Calculated properties

Crystal, Symmetry, Method, Result
CsNiPdF₆, C2, HSE06 hybrid DFT, maximum absolute local magnetic moment on Ni (atomic-sphere integration) 1.75 μB; maximum absolute local magnetic moment on Pd (atomic-sphere integration) 0.62 μB; maximum absolute local magnetic moment on F (atomic-sphere integration) 0.15 μB
Cs₂TiF₅, Pmmm, HSE06 hybrid DFT, maximum absolute local magnetic moment on Ti (atomic-sphere integration) 0.71 μB
Sr₂La₂CoFeO₈, Pm, HSE06 hybrid DFT, maximum absolute local magnetic moment on Fe (atomic-sphere integration) 3.87 μB; maximum absolute local magnetic moment on Co (atomic-sphere integration) 1.89 μB; maximum absolute local magnetic moment on O (atomic-sphere integration) 0.13 μB
Tl₂BaMoBr₈, P2/m, HSE06 hybrid DFT, maximum absolute local magnetic moment on Mo (atomic-sphere integration) 1.95 μB
AgNi₂IrO₆, R3, HSE06 hybrid DFT, maximum absolute local magnetic moment on Ni (atomic-sphere integration) 1.67 μB; maximum absolute local magnetic moment on Ir (atomic-sphere integration) 0.95 μB; maximum absolute local magnetic moment on Ag (atomic-sphere integration) 0.20 μB; maximum absolute local magnetic moment on O (atomic-sphere integration) 0.12 μB
K2VH2F8, P21/c, HSE06 hybrid DFT, maximum absolute local magnetic moment on V (atomic-sphere integration) 0.77 μB
PdGeSbO6, C2/c, HSE06 hybrid DFT, maximum absolute local magnetic moment on Pd (atomic-sphere integration) 0.64 μB
LiFeBO₃, P1, HSE06 hybrid DFT, maximum absolute local magnetic moment on Fe (atomic-sphere integration) 3.40 μB
RbMgCrF₆, Imma, HSE06 hybrid DFT, maximum absolute local magnetic moment on Cr (atomic-sphere integration) 2.42 μB
Sr₂LaCu₂GaO₇, Ima2, HSE06 hybrid DFT, maximum absolute local magnetic moment on Cu (atomic-sphere integration) 0.68 μB
RhO₂, Pa3̄, HSE06 hybrid DFT, maximum absolute local magnetic moment on Rh (atomic-sphere integration) 0.38 μB; maximum absolute local magnetic moment on O (atomic-sphere integration) 0.27 μB
Rb₂BiMg₃F₁₂, R3̄m, HSE06 hybrid DFT, maximum absolute local magnetic moment on Bi (atomic-sphere integration) 0.15 μB; maximum absolute local magnetic moment on F (atomic-sphere integration) 0.12 μB
C₈H₂Cu₂N₁₂O, C2/c, HSE06 hybrid DFT, maximum absolute local magnetic moment on Cu (atomic-sphere integration) 0.79 μB
Mn₂AlO₄, Pnma, HSE06 hybrid DFT, maximum absolute local magnetic moment on Mn (atomic-sphere integration) 4.22 μB
Fr₃OsO₄, I4/mmm, HSE06 hybrid DFT, maximum absolute local magnetic moment on Os (atomic-sphere integration) 0.35 μB; maximum absolute local magnetic moment on O (atomic-sphere integration) 0.21 μB
Na₃Th(CO₃)₄, R32, HSE06 hybrid DFT, maximum absolute local magnetic moment on O (atomic-sphere integration) 0.21 μB
RbMn(SO₄)₂, C2/m, HSE06 hybrid DFT, maximum absolute local magnetic moment on Mn (atomic-sphere integration) 3.42 μB
RaMnO₃, P6₃/mmc, HSE06 hybrid DFT, maximum absolute local magnetic moment on Mn (atomic-sphere integration) 2.59 μB
Rb2NaVBr6, Fm-3m, HSE06 hybrid DFT, maximum absolute local magnetic moment on V (atomic-sphere integration) 1.83 μB
KNa₂TiCl₆, P1, HSE06 hybrid DFT, maximum absolute local magnetic moment on Ti (atomic-sphere integration) 0.83 μB
Fr₂NiCl₄, I4/mmm, HSE06 hybrid DFT, maximum absolute local magnetic moment on Ni (atomic-sphere integration) 1.69 μB
C₄H₂₀MnN₂O₁₀S₂, P1̄, HSE06 hybrid DFT, maximum absolute local magnetic moment on Mn (atomic-sphere integration) 4.30 μB
Ba₃Mn₂Ge₄O₁₄, C2, HSE06 hybrid DFT, maximum absolute local magnetic moment on Mn (atomic-sphere integration) 3.34 μB
KPbCrCl₆, P312, HSE06 hybrid DFT, maximum absolute local magnetic moment on Cr (atomic-sphere integration) 2.77 μB